Computed values

MgCd2ZnSe4 [Pm] by HSE06@PBE → computed band gap 1.83 eV
GaAlN2 [R3m] by PBE+D3(BJ) → computed band gap 2.65 eV